First-principles data

formula; symmetry; case; theory; remark; result
loss of SiCl3 from Ti(SiCl3)Cl3 to give TiCl3 in the gas phase; -; -; PBE0-D3(BJ)//ωB97X-D3(BJ); not checked against measurements; bond dissociation energy (BDE) at 0 K 1.69 eV
beta-Si3N4; P63/m; interstitial C, charge +2, Cs symmetry, local vibrational mode: the 2nd highest of 2, in a phonon gap; HSE06 at r²SCAN's lattice; "its lab check passed, but had no case like this; the structure may be metastable in r2SCAN; may lie within the host's longitudinal optical band"; harmonic vibrational frequency 772 cm⁻¹